1. tetragonal Zn₈Pt₄Ca (#139): r²SCAN ρλ along the worst axis 18.9 ×10⁻¹⁶ Ω m²
2. orthorhombic Zn₂RhCa₂ (#71): r²SCAN ρλ along the worst axis 24.7 ×10⁻¹⁶ Ω m²
3. orthorhombic Pt₃SrGe (#63): r²SCAN ρλ along the worst axis 45.1 ×10⁻¹⁶ Ω m²
4. monoclinic Al₂AuHf₂ (#12): r²SCAN ρλ along the worst axis 29.6 ×10⁻¹⁶ Ω m²
5. hexagonal Zr₃Mg₃Sc (#176): r²SCAN ρλ along the worst axis 32.7 ×10⁻¹⁶ Ω m²
6. orthorhombic RhTh (#63): r²SCAN ρλ along the worst axis 16.7 ×10⁻¹⁶ Ω m²
7. Pr9Ga4 (I4/m): r²SCAN ρλ along the worst axis 42.8 ×10⁻¹⁶ Ω m²
8. Sc5Ga2Sn2 (Cmce): r²SCAN ρλ along the worst axis 41.5 ×10⁻¹⁶ Ω m²